DFT results

Sr substituting for Hf in polar orthorhombic hafnium oxide (space group Pca21) (charge -1, spin 1/2, about C1 symmetry, nucleus: Hf with 7 O at 2.04 to 2.25 Å, 3.11 Å from the atom with the most spin) was studied in PBEsol on HSE06 geometries (remark: this charge is never the stable one; the electron may be partly the host's own; the isotropic part lacks core polarization), where its ¹⁷⁷Hf isotropic hyperfine parameter a_iso equals -6.06 MHz and its ¹⁷⁷Hf anisotropic hyperfine parameter b (A∥ = a + 2b) equals -0.24 MHz.